HSE06 hybrid DFT gives a Si vacancy near the interface of SiO2 on the polar faces of 4H-SiC (model 4) (6.4 Å into the 4H-SiC from interface 2, the C face, (000-1), of 4H-SiC against SiO2, at a site bonded to 4 C) (remark: one site in one model; this method missed its lab check) an isotropic C-13 hyperfine parameter of the atom with the largest spin population, charge -2 of 66.1 MHz.